Simulation summary

When Ca4Ni4Ga (C2/m) is calculated with WC, the near-Fermi-level density of states (DOS, window half-width ≈ 0.2 eV) is 0.552 states/eV per atom.

When PtTa2Te6 (C2/m) (lattice parameters set to PtV2Te6 values) is calculated with MS-B86bl, the near-Fermi-level density of states (DOS, window half-width ≈ 0.2 eV) is 0.496 states/eV per atom.

We ran r²SCAN+SOC on ordered BaMg0.75Zn0.25 (P4/mmm) and found that its near-Fermi-level density of states (DOS, window half-width ≈ 0.2 eV) is 0.806 states/eV per atom.

When LiMgLa2Ru2Si4 (C222) (+3% biaxial strain in the (001) plane) is calculated with PBEsol, the near-Fermi-level density of states (DOS, window half-width ≈ 0.2 eV) is 0.798 states/eV per atom, the ΔE vs. the undeformed cell is 18.24 meV per atom and the mean in-plane stress σ∥ (positive = tensile) is 5.168 GPa.

We ran PBEsol on Zr3Ti3GaBi2 (P-62m) (+1.6% biaxial strain in the (0001) plane) and found that its near-Fermi-level density of states (DOS, window half-width ≈ 0.2 eV) is 0.454 states/eV per atom, its ΔE vs. the undeformed cell is 6.039 meV per atom and its mean in-plane stress σ∥ (positive = tensile) is 2.831 GPa.

We ran OFR2 on In3PAs2 (P4/mmm) (lattice parameters set to In3PSb2 values) and found that its near-Fermi-level density of states (DOS, window half-width ≈ 0.2 eV) is 0.688 states/eV per atom.

We ran PBEsol on Co5AlCu (I4mm) and found that its near-Fermi-level density of states (DOS, window half-width ≈ 0.2 eV) is 1.074 states/eV per atom, its spin polarisation near the Fermi level is -63.48 % and its highest spin moment of any atom is 1.714 μB.

When Ag7In (Pmmm) (lattice parameters set to Ag7Al values) is calculated with HSE06, the near-Fermi-level density of states (DOS, window half-width ≈ 0.2 eV) is 0.218 states/eV per atom.